We ran PBEsol ΔSCF on r²SCAN+rVV10 geometries on a C atom (in a molecule with no bond to the surface; bonded to 3 H and C; one of 2 alike) of intact adsorbed Ru(EtCp)2 on bare MgO(100) (coverage 0.71 per nm²) (remark: its lab check passed, but had no case like this) and found that its C 1s BE (vs. E$_{vac}$ of the adsorbate-free surface, one-point calibration to experiment) is 289.45 eV.
When the transition state of the gas-phase protolysis BClI2 + HI → BI3 + HCl (singlet path) is calculated with ωB97X-D3(BJ), the breaking boron–chlorine bond distance is 1.95 angstrom, the breaking-bond B-Cl MBO is 0.88, the breaking hydrogen–iodine bond distance is 1.85 angstrom, the breaking-bond H-I MBO is 0.54, the r(B–I) for the bond being formed is 2.34 angstrom and the Mayer bond order (MBO) of the B–I bond being formed is 0.84.
We ran HSE06-D3(BJ)//r²SCAN+rVV10 on the reaction Hf* + 4 F* + 2 HCOOH(g) → Hf vacancy + HfF2(HCOO)2(g) + 2 HF(g) at a top Hf atom (originally bonded to 6 F; already out on the surface, 6.3 Å from its lattice site) on fluorine-terminated m-HfO$_{2}$(-111) with a F surface density of 18.3 nm⁻² (for a reconstructed variant of the surface, lateral cell area 1.31 nm²) (remark: r2SCAN+rVV10 missed its lab check on which materials etch; the surface has many rebuilt forms, and lower ones may exist; the surface is metastable, as it has a lower form) and found that its overall ΔE per removed atom is 2.80 eV.
We ran HSE06 on O_i near the a-Al$_{2}$O$_{3}$/a-InGa$_{3}$Zn$_{2}$O$_{8}$ interface (d = 0.8 Å into a-InGa$_{3}$Zn$_{2}$O$_{8}$ (interface 1), coordination 1 O + 1 Zn for charge +1 and 1 Al + 1 Ga + 1 Zn for charge -2) (remark: one site in one model; the defect moves or rebonds away from this site; its depth differs with its charge) and found that its net spin polarization N↑ − N↓ in charge state -2 is 0.00 μB, its nearest-neighbour distance of the O atom (O–Ga), q = -2 is 1.868 angstrom and its IAO charge of the O atom, charge state -2 is -0.98 e.
When the gas-phase dissociative ionization e⁻ + Hf(OMe)4(thf) → Hf(OMe)4⁺ + THF + 2 e⁻ (thf: tetrahydrofuran) is calculated with r²SCAN-D4//ωB97X-D3(BJ) (remark: not checked against measurements), the minimum energy thermochemically required for the reaction at 0 K is 9.30 eV.
When Os diffusing by the vacancy mechanism in Nb$_{4}$N$_{3}$ in #139 (substitutional on the Nb site, paired with V_Nb) is calculated with r²SCAN (remark: not checked against measurements), the solute–vacancy binding enthalpy at 0 K (positive when the pair is bound) is 0.24 eV.
We ran RPBE//rev-vdW-DF2 on the reaction MoO2Br2* → MoO2Br* + Br* on Si-terminated tetragonal MoSi2(112) precovered with 8.1 Cl per nm² (1.24 nm² cell) (remark: the layer has a lower arrangement that the search missed; the barrier may be far too high, as the path may not begin at the reactant's lowest pose; the saddle has no imaginary mode on a rigid slab; the surface itself rearranges; the layer rearranges into a higher form than its reference, and a lower one may exist; may include a further rebuilding of the surface) and found that its energy of the activated complex relative to the reactant in the gas phase is 3.43 eV.
When Mg on Al's site next to N on O's site in rhombohedral LaAlO3 in R-3c (charge +4, C1 symmetry, local vibrational mode: the 3rd highest of 4 found about its light atoms, mostly of atoms other than the defect's N and Mg) is calculated with r²SCAN (remark: its lab check passed, but had no case like this), the harmonic ¹⁴N → ¹⁵N isotope shift for the defect N atom is -2.8 cm^-1.
When a W atom (bonded to 5 Cl, and to O of the surface) of intact adsorbed WCl5 on α-cristobalite SiO2(101) with 4.9 single silanols per nm² (coverage 0.61 per nm²) is calculated with HSE06 ΔSCF on r²SCAN+rVV10 geometries (remark: its lab check passed, but had no case like this; its calibration, in a metal, may not carry over; about the mean of a spin-split line; less sure for a transition metal in a compound), the W 4f7/2 BE (vs. E$_{vac}$ of the adsorbate-free surface, one-point calibration to experiment) is 41.34 eV.
We ran rev-vdW-DF2 on an antiparallel bilayer of GaSe-type InS on SnSe2 midway between AbC AccA and AbC BaaB stacking (atomic planes listed from the bottom, A/B/C for anions, layers strained to share one in-plane unit cell) (remark: not checked against measurements; sensitive to the choice of valence shells) and found that its energy relative to AbC AccA stacking is 18.40 meV per unit cell and its interlayer gap Δz between the interfacial atomic planes is 3.125 angstrom.
When an O atom (bonded to 4 Ga; to 3 Ga without the defect; 3.25 Å from the defect) at interstitial H (charge -1; as a hydroxyl; nearest metals Ga at 2.3 Å, Ga at 2.5 Å, Ga at 2.6 Å, Zn at 2.7 Å and Ga at 2.9 Å) in amorphous Ga-Zn-O with Ga:Zn = 5:1 is calculated with r²SCAN (remark: not checked against measurements; a learned potential made the glass; metals trap two of the electrons; without the cell's charged background, about 0.2 eV higher per unit of positive charge; with the core hole its sign may differ), the initial-state chemical shift of the O 1s binding energy from its mean in the defect-free film is 0.14 eV and the O 1s binding energy shift without final-state effects, relative to the same atom in the absence of the defect is -0.33 eV.
When the band of the rock of PH2 bonded to Si (one mode per cell) at the reacting site after the step PH3(g) → PH2* + H* (at the two atoms of one dimer (bare Si and bare Ge)) on silicon (001) (clean, 2x1 reconstruction) (2.4 nm² supercell) is calculated with PBEsol (remark: not checked against measurements; the product may have lower forms), the IR intensity per cell with the field normal to the surface is 2.3 km/mol.
We ran transition-state theory with Eckart tunneling on ωB97M-V//ωB97X-D3(BJ) on the bimolecular gas-phase abstraction step H + Ta(CH$_{3}$)$_{3}$Cl$_{2}$ → Ta(CH$_{2}$)(CH$_{3}$)$_{2}$Cl$_{2}$ + H$_{2}$ (remark: not checked against measurements) and found that its log10 of the per-collision reaction probability at 100 °C in the high-pressure limit is -5.1, its log10 of the per-collision reaction probability at 200 °C in the high-pressure limit is -4.4, its log10 of the per-collision reaction probability at 300 °C in the high-pressure limit is -3.9 and its log10 of the per-collision reaction probability at 400 °C in the high-pressure limit is -3.5.
We ran rev-vdW-DF2 on F_ad on CoSi(100) (mixed Co/Si termination) (adsorbate density 5.1 F nm⁻² (4/cell), lowest-energy position of the weakest-bound atom, remaining adsorbates on the surface) and found that its wavenumber ν̃ of the lowest of three localised fluorine vibrations in a static lattice is 61 cm^-1, its second lowest of the three F normal-mode frequencies in a rigid host is 117 cm^-1 and its highest of the three vibrational frequencies of F (host atoms fixed) is 590 cm^-1.
When Er on Bi's site in Aurivillius-phase SrBi2Ta2O9 in Cmc21 (with the pure elements as reservoirs) is calculated with rev-vdW-DF2 with HSE06 band edges (remark: the guest's 4f shell is frozen; not checked against measurements), the ΔH$_{f}$ (E$_{F}$ = E$_{VBM}$ + E$_{g}$/2) is -5.30 eV and the stable charge state q at midgap E$_{F}$ is 0.00 e.
We ran harmonic transition-state theory on rev-vdW-DF2 on the reaction HfCp(NH)* → Hf(Cp)* + NH* on Hf/N-terminated HfN(100) (remark: this method missed its lab check on barriers) and found that its log10 of the forward rate constant in s⁻¹ at 200 °C is -12.8, its log10 of the forward rate constant in s⁻¹ at 300 °C is -8.3, its log10 of the forward rate constant in s⁻¹ at 400 °C is -5.2 and its log10 k$_{b}$ (s⁻¹ per site, unit coverages) at 300 °C is 9.6.
We ran ωB97X-D3(BJ) on the transition state for the gas-phase protolysis reaction SiF$_{2}$(CH$_{3}$)$_{2}$ + HF → SiF$_{3}$CH$_{3}$ + CH$_{4}$ (via the spin-singlet route) and found that its r(H–C) for the bond being formed is 1.32 angstrom and its Mayer bond order (MBO) of the H–C bond being formed is 0.46.
We ran rev-vdW-DF2 on the decomposition of AlI$_{3}$* to AlI$_{2}$* + I* over Al/Sc-terminated Al$_{3}$Sc(111) in the presence of preadsorbed atomic chlorine (8.6 atoms/nm²) (1.16 nm² surface supercell) (remark: this method missed its lab check on clean surfaces' barriers; the saddle has no imaginary mode on a rigid slab; any barrier to entering the layer is left out) and found that its energy of the activated complex relative to the reactant in the gas phase is 0.19 eV.
We ran harmonic transition-state theory on optB88-vdW//rev-vdW-DF2 on the reaction Ru(cyclo[CCHCHCHCH])(C2H5)(CO)2* → Ru(C2H5)(CO)2* + cyclo[CCHCHCHCH]* on Ru(10-15) (remark: the same calculation in rev-vdW-DF2 missed its lab check on barriers; an adsorbate's ring lies on the surface, and has nearly left its metal) and found that its log10 of the forward rate constant in s⁻¹ at 200 °C is 7.0, its log10 of the forward rate constant in s⁻¹ at 300 °C is 8.2 and its log10 of the forward rate constant in s⁻¹ at 400 °C is 9.0.
We ran r²SCAN on Re on Ga's site in beta-Ga2O3 in C2/m (on the Ga site with 6 O neighbours at a mean 2.00 Å, net spin 0 μB at charge +4 and 1 μB at charge +3, in a metastable form at charge +4) (remark: one charge would lose its carrier to a band; the host also self-traps holes; such energies were too low in their lab check) and found that its vertical photoionization energy for hole emission from charge state +4 is 0.76 eV.
We ran r²SCAN ΔSCF on r²SCAN+rVV10 geometries on a C atom (in CH3; bonded to 3 H, and to 3 Cu of the surface) of reacted CdMe2 (split into CH3Cd (on Cu) and CH3 (on Cu)) on bare Cu(111) (coverage 1.14 per nm²) (remark: its lab check passed, but had no case like this; other products may be lower) and found that its C 1s core-level binding energy (CLBE, Fermi-level reference, aligned to one measured peak) is 283.59 eV.
When an excess nitrogen atom in a-Ti$_{35}$Si$_{22}$N$_{43}$ (averaged over structural models) is calculated with r²SCAN (remark: not checked against measurements; exchange with the host's own atoms wasn't searched, and may be easier; a learned potential made the glass), the quantum zero-point correction to the permeation activation energy from molecular N$_{2}$ gas is 0.00 eV.
We ran DLPNO-CCSD(T)/CBS//B3LYP-D4 plus ωB97M-V/SMD solvation on the aqueous cleavage of the Ge-O bond of Ge(OH)3-OSiH3 (a cluster model of SiGe's oxide) by HF (no further explicit waters, etchant at 1 mol/L, associative path) (remark: this method missed its lab check; the change with temperature is unreliable) and found that its log10 of the per-bond transition state theory rate in s⁻¹ at 80 °C in 1 M etchant is -1.4.
When the Mg-S pair (Mg$_\text{Hf}$–S$_\text{O}$) in monoclinic hafnium dioxide (charge -1, spin 1/2, on the O site with 3 Hf at a mean 2.08 Å, about C1 symmetry, nucleus: Hf with 7 O at 2.05 to 2.27 Å and 1 S at 2.88 Å, 2.88 Å from the atom with the most spin) is calculated with HSE06 (remark: this charge is never the stable one), the N↑ − N↓ in the atom's Voronoi cell is -0.009 electrons, the p contribution to the site's PAW-sphere spin magnetisation is -0.001 electrons and the integrated d spin density inside the atomic PAW sphere is -0.008 electrons.
When polar orthorhombic (Pca21) HfO2 with Y on 6.25% of the cation sites and Ta on 6.25% of the cation sites (clamped to the polar phase's (001) plane at +2% biaxial strain, in its own lowest orientation, one quasi-random Hf28Y2Ta2O64 cell) is calculated with r²SCAN+rVV10, the average effective coordination number of Y is 6.7, the mean bond length of yttrium atoms is 2.271 angstrom, the average effective coordination number of Hf is 6.6, the mean bond length of hafnium atoms is 2.139 angstrom, the average effective coordination number of Ta is 6.3 and the mean bond length of tantalum atoms is 2.045 angstrom.
When In on Hf's site near the interface of amorphous HfO2 on amorphous InGaZn4O7 (0.6 Å into the amorphous HfO2 from interface 2, at a site bonded to 7 O) is calculated with HSE06 (remark: one site in one model; involves a charge at which the stack's own anions bond to each other; not converged with the cell's size; this method missed its lab check), the effective correlation energy U (negative for negative-U behavior), charge state 0 is -1.01 eV.
We ran LAK on r²SCAN geometries on an O atom (bonded to 1 Ga and 3 Zn at 1.82 to 2.06 Å) in amorphous Ga-Zn-O with Ga:Zn = 1:1 (melt-quench model no. 8, without defects) (remark: such values missed their lab check; a learned potential made the glass) and found that its ¹⁷O quadrupole coupling constant (C_Q) is -3.06 MHz.
We ran HSE06 on substitutional F on the O site in amorphous Ga-Zn-O (Ga:Zn = 2:1) (mean over 6 sites with 1 Ga + 1 Zn around the defect's anion) (remark: a learned potential made the glass; not checked against measurements; a lower hop is often missed; one hop doesn't show how mobile it is) and found that its minimum hopping barrier E$_{b}$ of F in charge state +1 is 1.60 eV.
We ran optB88-vdW//rev-vdW-DF2 on loss of one H atom from adsorbed CH$_{3}$ to the surface, forming CH$_{2}$* and H*, on Al-terminated Ni$_{2}$Al$_{3}$(10-11) (remark: not checked against measurements) and found that its reaction energy E$_{rxn}$, non-interacting separate adsorbates is -0.07 eV.
When Sn-O bond breaking in Sn(CH$_{3}$)$_{2}$(OH)-OSn(OH)$_{2}$CH$_{3}$ by aqueous HF$_{2}$⁻, as a cluster model of a tin-oxo resist (3 extra explicit H2O, [etchant] = 1 M, incoming ligand coordinates to the metal first) is calculated with ωB97M-V/SMD//B3LYP-D4 (remark: this method missed its lab check; includes the metal's uptake of water; the metal may hold too few waters; forms with a further bridge, which can be much lower, were left out), the electronic energy change from the isolated reactants to the product complex is -103.8 kJ mol⁻¹.
When the reaction O-H* + InMe3 → O-InMe2* + CH4 (first ligand exchange) on hydroxylated rutile SnO$_{2}$(110) with 4.7 terminal and 4.7 bridging OH groups per nm² (surface cell area 1.29 nm²) is calculated with HSE06-D3(BJ)//r²SCAN+rVV10 (remark: not checked against measurements; sensitive to the slab's thickness), the E$_{ads}$ of the unreacted molecule (negative = bound) is -0.93 eV.
When the etch step (*N)3SiF + HF(g) + HF(g) → (*N)2SiF2 + *NH + HF(g) (HF breaking the Si-N back bond, with a second HF as the proton's relay) on amorphous Si$_{3}$N$_{4}$ surface terminated with 4.3 NH$_{2}$ and 4.3 NH per nm² (site: Si, initial bonds: F 1.60 Å, N 1.73 Å, N 1.76 Å, N 1.78 Å, bond broken: 1.78 Å, cell area: 1.16 nm²) is calculated with HSE06-D3(BJ)//r²SCAN+rVV10 (remark: not checked against measurements; its edge-sharing tetrahedra may be unusually reactive; one patch of a glass that a learned potential made; one site of one small amorphous model; the surface is metastable, as it has a lower form), the relative energy of the separated products (separated reactants = 0) is -1.93 eV, the reaction energy from separated reactants to adsorbed products is -2.33 eV and the desorption energy E$_{des}$ of the volatile product is 0.40 eV.